With LDA (VWN), we obtain for orthorhombic CuAl2 [Cmcm, no. 63] a DOS near E_F (about ±0.2 eV) of 0.336 states/eV per atom.